DFT results

Compound, System, Functional, Remark, Result
amorphous HfO2 with 6.7 OH per nm², "reaction C6H6N* + H2O → aniline + OH* at a full inhibitor layer of aniline (bound by aniline + OH* → C6H6N* + H2O; 4.2 per nm²), 1.19 nm² cell", rev-vdW-DF2//r²SCAN+rVV10, r2SCAN+rVV10 missed its lab check on layers' densities and losses; a higher saddle may lie on the way; one patch of a glass that a learned potential made, Ea from the adsorbed state 0.61 eV; ΔE‡ relative to the separated reactants -0.27 eV
bare W(110), "reaction HfCp(OMe)3 → C8H13HfO3* + H* (by C-H scission; HfCp(OMe)3 = (cyclopentadienyl)trimethoxohafnium) at a full inhibitor layer of butanethiol (bound by BuSH → C4H9S* + ½ H2; 6.1 per nm²), 1.48 nm² cell", optB88-vdW//r²SCAN+rVV10, "not checked against measurements; from a constrained structure, not a true saddle; the inhibitors move aside, over an unknown barrier", "ΔE‡ relative to the separated reactants 5.49 eV; Ea from the adsorbed state 6.08 eV; inhibitor-induced shift in transition-state energy (inhibited minus uninhibited surface, each at its best site) 7.92 eV"